Computed values

According to hybrid DFT (HSE06), an O vacancy near the interface of amorphous La2O3 on amorphous SiO2 (4.0 Å into the amorphous La2O3 from interface 2, at a site bonded to 4 La) (remark: one site in one model; a metastable level; the glass itself may hold the carrier; not converged with the cell's size; this method missed its lab check; includes rebonding) has a vertical level above valence band of amorphous La2O3 (charge +1 to 0) of 4.69 eV, a relaxation energy after the vertical transition (charge +1 to 0) of 0.83 eV, a vertical level above valence band of amorphous La2O3 (charge 0 to +1) of 3.07 eV, a relaxation energy after the vertical transition (charge 0 to +1) of 0.79 eV and a mass-weighted displacement ΔQ between the charge states (+1/0) of 18.6 amu^½ Å.